DFT results

Q: What does r2SCAN+rVV10 give for InS (space group P6₃/mmc) (initially NiAs-type) (remark: doubtful: it includes the strain energy of another functional's geometry)?
A: The formation enthalpy is -0.55 eV/atom.
When InS (Pnnm) is measured, the formation enthalpy is -0.6939 eV/atom (298 K).

Task: estimate the PET-OMat-S (machine-learned potential) result for CrVP₂ (space group P3̄m1).
Answer: formation enthalpy -0.68 eV/atom

Q: What does SevenNet-l3i5 (machine-learned potential) give for GaAlN₂ (space group P3m1)?
A: The formation enthalpy is -0.98 eV/atom.

Task: estimate the PET-OMAD-S (machine-learned potential) result for InN (space group P6₃/mmc).
Answer: formation enthalpy 0.40 eV/atom
In the lab, InN (P63mc) shows a formation enthalpy of -4.8 kcal/mol (298 K).

Q: What does MACE-MPA-0 (machine-learned potential) give for Na₂TeO (space group P31m)?
A: The formation enthalpy is -1.05 eV/atom.

Task: estimate the PET-MAD-S 1.6 (machine-learned potential) result for Ta4V3C7 (space group R-3m).
Answer: formation enthalpy -0.66 eV/atom

Q: What does MACE-MPA-0 (machine-learned potential) give for Mo₃VS₈ (space group P6̄m2) (remark: doubtful: it includes the strain energy of another functional's geometry)?
A: The formation enthalpy is -0.83 eV/atom.

Q: What does GGA-PBEsol give for CdMg₄S₅ (space group R3m)?
A: The formation enthalpy is -1.25 eV/atom.

Task: estimate the GGA-PBEsol result for RhCu (space group P6̄m2) (remark: doubtful: it includes the strain energy of another functional's geometry).
Answer: formation enthalpy 0.12 eV/atom

Task: estimate the PET-OMAD-S (machine-learned potential) result for PdAu2In3 (space group Cmmm) (remark: doubtful: it relaxed to a cell whose proportions differ from the given one's by over 8%).
Answer: formation enthalpy -0.21 eV/atom

Q: What does PW91 give for ZrO₂ (space group Pca2₁) (remark: doubtful: it includes the strain energy of another functional's geometry)?
A: The formation enthalpy is -3.53 eV/atom.
Experimentally, ZrO2 (phase not stated) has a formation enthalpy of -1101.3 kJ/mol (298 K).

Q: What does PET-OMAD-S (machine-learned potential) give for PtTaRu2 (space group Fm-3m)?
A: The formation enthalpy is -0.05 eV/atom.

Q: What does GGA-PBE give for InNiSb₂ (space group P4̄m2) (remark: doubtful: it includes the strain energy of another functional's geometry)?
A: The formation enthalpy is 0.07 eV/atom.

Task: estimate the r2SCAN+rVV10 result for In₂Al₂As₃P (space group P1) (remark: doubtful: it includes the strain energy of another functional's geometry).
Answer: formation enthalpy -0.48 eV/atom

Q: What does SevenNet-0 (machine-learned potential) give for YInN₂ (space group C2/m)?
A: The formation enthalpy is -0.77 eV/atom.

Task: estimate the PET-MAD-S 1.6 (machine-learned potential) result for Ga2Al2N3P (space group Pm).
Answer: formation enthalpy -0.82 eV/atom

Q: What does WC give for TiV2NbO8 (space group Cmm2) (remark: doubtful: it includes the strain energy of another functional's geometry)?
A: The formation enthalpy is -2.67 eV/atom.

Q: What does r²SCAN give for Na6ZnSn2 (space group C2/m)?
A: The formation enthalpy is -0.23 eV/atom.

Q: What does revTPSS give for Mg2TiGeO6 (space group R3) (remark: doubtful: it includes the strain energy of another functional's geometry)?
A: The formation enthalpy is -2.58 eV/atom.

Task: estimate the r2SCAN+rVV10 result for cubic LaAlO3 (space group Pm-3m).
Answer: formation enthalpy -3.70 eV/atom
When La2Al2O6 (R-3c) is measured, the formation enthalpy is -3588 kJ/mol (298 K).

Task: estimate the MS2 result for Co₂GeSi (space group Pmn2₁) (remark: doubtful: it includes the strain energy of another functional's geometry).
Answer: formation enthalpy -0.36 eV/atom

Task: estimate the GGA-PBEsol result for In2CuSn (space group Pm).
Answer: formation enthalpy 0.05 eV/atom

Q: What does GGA-PBEsol give for HfSn₃Se₈ (space group P1)?
A: The formation enthalpy is -0.44 eV/atom.

Q: What does SevenNet-0 (machine-learned potential) give for GdMn2AlAs (space group I4mm)?
A: The formation enthalpy is -0.50 eV/atom.

Q: What does GGA-PBEsol give for TiGeO₄ (space group Cmmm)?
A: The formation enthalpy is -2.42 eV/atom.

Task: estimate the GGA-PBE result for RbNaH2O2 (space group Pm).
Answer: formation enthalpy -1.26 eV/atom

Q: What does PET-OMat-S (machine-learned potential) give for Mn₂AlNbS₆ (space group R3)?
A: The formation enthalpy is -0.77 eV/atom.

Task: estimate the GGA-PBE result for ZrS₂ (space group I4₁/amd).
Answer: formation enthalpy -1.45 eV/atom
Experimentally, ZrS2 (α, P-3m1) has a formation enthalpy of -577.39 kJ/mol, or -1.9948 eV/atom (298 K).

Q: What does MACE-MPA-0 (machine-learned potential) give for Pb5C4Ge (space group R3m) (remark: doubtful: it includes the strain energy of another functional's geometry)?
A: The formation enthalpy is 1.24 eV/atom.

Q: What does GGA-PBEsol give for MgRuP₂ (space group R3m)?
A: The formation enthalpy is -0.06 eV/atom.

Q: What does MACE-MPA-0 (machine-learned potential) give for HfPtTe₄ (space group P2/m) (remark: doubtful: it includes the strain energy of another functional's geometry)?
A: The formation enthalpy is -0.52 eV/atom.

Q: What does PW91 give for Ba₂Pd₄PGe₃ (space group P4mm) (remark: doubtful: it includes the strain energy of another functional's geometry)?
A: The formation enthalpy is -0.69 eV/atom.